compound & symmetry & method & result \\
\hline
C18H14O2Se2 & P-1 & r2SCANh & calculated band gap 1.46 eV \\
Si4CSn2Ge & P1 & DFT-PBEsol & density of states within about 0.4 eV of the Fermi level 0.292 states/eV per atom; energy relative to the Cm order with 100% unlike pairs -103.7 meV/atom \\